DFT results

Formula, Symmetry, Case, Functional, Result
Th2Se5, Pbcn, Ta-for-Th substitution (TaTh), "the study of a defect (r2SCAN, against HSE06's band edges)", E_f(defect) at E_F = (E_V + E_C)/2 for the most favorable chemical potentials 2.79 eV
Si19Te8, R3c, N-for-Si substitution (NSi), "the study of a defect (r2SCAN, against HSE06's band edges)", E_f(defect) at E_F = (E_V + E_C)/2 for the most favorable chemical potentials 3.23 eV
Cu2HgSnTeS3, Cm, H interstitial (H_i), "the study of a defect (r2SCAN, against HSE06's band edges)", E_f(defect) at E_F = (E_V + E_C)/2 for the most favorable chemical potentials 1.11 eV
ZnTe, P6422, interstitial Na, "the study of a defect (r2SCAN+rVV10, against HSE06's band edges)", E_f(defect) at E_F = (E_V + E_C)/2 for the most favorable chemical potentials 1.28 eV; interstitial formation energy at mid-gap (elemental reference) -0.12 eV
AgCuHgSiSe4, I-4, Ni interstitial (Ni_i), "the study of a defect (r2SCAN, against HSE06's band edges)", E_f(defect) at E_F = (E_V + E_C)/2 for the most favorable chemical potentials 1.15 eV
ν-dysprosium orthoborate, -, Be interstitial (Be_i), "the study of a defect (r2SCAN, against HSE06's band edges)", E_f(defect) at E_F = (E_V + E_C)/2 for the most favorable chemical potentials 1.58 eV; interstitial formation energy at mid-gap (elemental reference) 0.28 eV
CdIn2GeN4, I-42m, Cd on the In site (CdIn), "the study of a defect (r2SCAN, against HSE06's band edges)", E_f(defect) at E_F = (E_V + E_C)/2 for the most favorable chemical potentials 2.40 eV
Mg2CdSe3, Cc, Ga interstitial (Ga_i), "the study of a defect (r2SCAN+rVV10, against HSE06's band edges)", E_f(defect) at E_F = (E_V + E_C)/2 for the most favorable chemical potentials 1.54 eV; interstitial formation energy at mid-gap (elemental reference) 1.54 eV
Sr3PdAs2, Pnma, H interstitial (H_i), "the study of a defect (r2SCAN+rVV10, against HSE06's band edges)", E_f(defect) at E_F = (E_V + E_C)/2 for the most favorable chemical potentials 0.16 eV
Cd4BeTe5, I-4, P on Te's site, "the study of a defect (r2SCAN+rVV10, against HSE06's band edges)", "E_f(defect) at E_F = (E_V + E_C)/2 for the most favorable chemical potentials 0.69 eV; formation energy of the defect on its preferred site (Fermi level at midgap, most favourable chemical potentials) 0.69 eV"
ordered Mg0.5Zn0.5Se, Pmn21, Cu-for-Zn substitution (CuZn), "the study of a defect (r2SCAN+rVV10, against HSE06's band edges, with one trapped carrier's self-interaction removed)", "E_f(defect) at E_F = (E_V + E_C)/2 for the most favorable chemical potentials 0.26 eV; formation energy of the defect on its preferred site (Fermi level at midgap, most favourable chemical potentials) 0.26 eV"
M'-type yttrium orthotantalate, -, Ru-for-Ta substitution (RuTa), "the study of a defect (r2SCAN, against HSE06's band edges)", E_f(defect) at E_F = (E_V + E_C)/2 for the most favorable chemical potentials 0.63 eV